Computed values

1. ZrPdSi (P21/m): DFT (r2SCAN) Zr 4d orbital occupancy per atom 3.1, E_F-referenced center of mass of the occupied Zr 4d partial DOS -2.59 eV, Pd 4d orbital occupancy per atom 9.2, E_F-referenced center of mass of the occupied Pd 4d partial DOS -4.16 eV, Si 3p orbital occupancy per atom 3.1, E_F-referenced center of mass of the occupied Si 3p partial DOS -3.47 eV
2. CaCu5-type YCo5: DFT (r2SCAN) Y 4d orbital occupancy per atom 2.4, E_F-referenced center of mass of the occupied Y 4d partial DOS -2.83 eV, Co 3d orbital occupancy per atom 7.7, E_F-referenced center of mass of the occupied Co 3d partial DOS -2.85 eV
3. Rb2Co2O3 (Pnma): r2SCAN+U Rb 4p orbital occupancy per atom 6.0, centre of gravity of the occupied Rb 4p states with respect to the top of the valence band -10.93 eV, Co 3d orbital occupancy per atom 7.2, centre of gravity of the occupied Co 3d states with respect to the top of the valence band -3.26 eV, O 2p orbital occupancy per atom 5.2, centre of gravity of the occupied O 2p states with respect to the top of the valence band -3.09 eV
4. Ba3Zn2Sb4 (C2/m): r2SCAN+rVV10 Ba 5p orbital occupancy per atom 6.0, E_F-referenced center of mass of the occupied Ba 5p partial DOS -13.77 eV, Zn 3d orbital occupancy per atom 10, E_F-referenced center of mass of the occupied Zn 3d partial DOS -7.34 eV, Sb 5s orbital occupancy per atom 1.8, E_F-referenced center of mass of the occupied Sb 5s partial DOS -9.03 eV
5. Rb2CePd3F12 (R-3m): DFT (r2SCAN) Rb 4p orbital occupancy per atom 6.0, centre of gravity of the occupied Rb 4p states with respect to the top of the valence band -8.99 eV, Ce 5d orbital occupancy per atom 1.2, centre of gravity of the occupied Ce 5d states with respect to the top of the valence band -3.59 eV, Ce 4f orbital occupancy per atom 0.8, centre of gravity of the occupied Ce 4f states with respect to the top of the valence band -2.58 eV
6. CuZnGa4 (I4/mcm): DFT (r2SCAN) Cu 3d orbital occupancy per atom 9.7, E_F-referenced center of mass of the occupied Cu 3d partial DOS -4.06 eV, Zn 3d orbital occupancy per atom 9.9, E_F-referenced center of mass of the occupied Zn 3d partial DOS -7.96 eV, Ga 4s orbital occupancy per atom 1.2, E_F-referenced center of mass of the occupied Ga 4s partial DOS -5.99 eV
7. SrIr2GaSi (P4/nmm): DFT (r2SCAN) Ir 5d orbital occupancy per atom 8.3, E_F-referenced center of mass of the occupied Ir 5d partial DOS -3.05 eV, Ga 4s orbital occupancy per atom 1.2, E_F-referenced center of mass of the occupied Ga 4s partial DOS -6.91 eV, Ga 4p orbital occupancy per atom 2.1, E_F-referenced center of mass of the occupied Ga 4p partial DOS -3.77 eV
8. BaSm2Sc2O7 (P42/mnm): DFT (r2SCAN) O 2p orbital occupancy per atom 5.0, centre of gravity of the occupied O 2p states with respect to the top of the valence band -1.53 eV
9. Ba2MnAlS5 (Cmc21): r2SCAN+rVV10 Ba 5p orbital occupancy per atom 6.0, centre of gravity of the occupied Ba 5p states with respect to the top of the valence band -12.40 eV, Mn 3d orbital occupancy per atom 5.3, centre of gravity of the occupied Mn 3d states with respect to the top of the valence band -3.34 eV, Al 3p orbital occupancy per atom 1.7, S 3p orbital occupancy per atom 5.1
10. V3S (P42/nbc): DFT (r2SCAN) V 3d orbital occupancy per atom 4.1, E_F-referenced center of mass of the occupied V 3d partial DOS -1.99 eV, S 3p orbital occupancy per atom 4.4, E_F-referenced center of mass of the occupied S 3p partial DOS -7.09 eV
11. Zr3Mn2Ni (P4/mmm): DFT (r2SCAN) Zr 4d orbital occupancy per atom 3.3, E_F-referenced center of mass of the occupied Zr 4d partial DOS -1.82 eV, Mn 3d orbital occupancy per atom 5.6, E_F-referenced center of mass of the occupied Mn 3d partial DOS -2.48 eV, Ni 3d orbital occupancy per atom 8.8, E_F-referenced center of mass of the occupied Ni 3d partial DOS -2.25 eV
12. Sc4Te5S (C2/m): r2SCAN+rVV10 S 3p orbital occupancy per atom 4.9, E_F-referenced center of mass of the occupied S 3p partial DOS -4.62 eV
13. C10H16ClN2S4Sb (P-1): r2SCAN+rVV10 N 2p orbital occupancy per atom 3.2, centre of gravity of the occupied N 2p states with respect to the top of the valence band -5.64 eV, H 1s orbital occupancy per atom 0.7, centre of gravity of the occupied H 1s states with respect to the top of the valence band -5.40 eV, Sb 5s orbital occupancy per atom 1.9, centre of gravity of the occupied Sb 5s states with respect to the top of the valence band -7.40 eV
14. C8H11CdN9O10 (P-1): r2SCAN+rVV10 N 2p orbital occupancy per atom 3.2, centre of gravity of the occupied N 2p states with respect to the top of the valence band -5.87 eV, H 1s orbital occupancy per atom 0.5, centre of gravity of the occupied H 1s states with respect to the top of the valence band -7.44 eV
15. Li2MgH4 (Pbam): DFT (r2SCAN) H 1s orbital occupancy per atom 1.6, centre of gravity of the occupied H 1s states with respect to the top of the valence band -1.89 eV
16. Cs2Np2ZrSe6 (C2/m): r2SCAN+rVV10 Cs 5p orbital occupancy per atom 6.0, centre of gravity of the occupied Cs 5p states with respect to the top of the valence band -9.57 eV, Np 6d orbital occupancy per atom 2.0, Np 5f orbital occupancy per atom 4.2, centre of gravity of the occupied Np 5f states with respect to the top of the valence band -0.87 eV, Zr 4d orbital occupancy per atom 2.6